{"formula": "Al on Si's site near the interface of SiO2 on the polar faces of 4H-SiC", "case": "5.9 Å into the 4H-SiC from interface 1, the Si face, (0001), of 4H-SiC against SiO2", "xc": "HSE06", "remark": "one site in one model; this method missed its lab check", "trap energy ET − EV for the 0/-1 transition, with EV of 4H-SiC [eV]": 0.55}